Simulation summary

gold (Au) (space group Fm3̄m), freestanding [100]-oriented nanowire, 0.87 nm in diameter,, periodic cell of 14 atoms, current parallel to the wire, at 300 K; PBEsol + non-self-consistent spin-orbit coupling on rescaled r2SCAN geometries (remark: not checked against measurements; partly reconstructed from the ideal cut); ballistic conductance (Fermi level shifted by -0.2 eV): 5.31 G₀; ballistic conductance (Fermi level shifted by -0.1 eV): 7.02 G₀; ballistic conductance (Fermi level shifted by +0.1 eV): 6.36 G₀; ballistic conductance (Fermi level shifted by +0.2 eV): 3.34 G₀